TbCoSi (space group Pnma)
functional: DFT (r2SCAN)
equilibrium crystal shape (ECS) elongation: 1.29
flatness of the crystal's equilibrium form: 1.022
relative area of the most exposed facet family in the Wulff construction: 47 %
weighted surface energy of the Wulff shape: 1.38 J/m^2
energy of formation for a particle 5 nanometres in size: -0.485 eV atom⁻¹
sphericity of the equilibrium crystal shape: 0.91

h-BaTiO3
functional: DFT (r2SCAN)
remark: with most of the surface rearranged
equilibrium crystal shape (ECS) elongation: 1
flatness of the crystal's equilibrium form: 1.06
weighted surface energy of the Wulff shape: 1.061 J/m^2
energy of formation for a particle 5 nanometres in size: -3.282 eV atom⁻¹

Yb2AlSi2 (space group P4/mbm, #127)
functional: DFT (r2SCAN)
equilibrium crystal shape (ECS) elongation: 1.18
flatness of the crystal's equilibrium form: 1
relative area of the most exposed facet family in the Wulff construction: 45 %
weighted surface energy of the Wulff shape: 1.205 J/m^2
energy of formation for a particle 5 nanometres in size: -0.458 eV atom⁻¹
sphericity of the equilibrium crystal shape: 0.94

La4Zn2O (space group I4/mmm, #139)
functional: r2SCAN+rVV10
remark: with most of the surface rearranged
equilibrium crystal shape (ECS) elongation: 1
flatness of the crystal's equilibrium form: 1.09
weighted surface energy of the Wulff shape: 1.022 J/m^2
energy of formation for a particle 5 nanometres in size: -0.832 eV atom⁻¹
sphericity of the equilibrium crystal shape: 0.97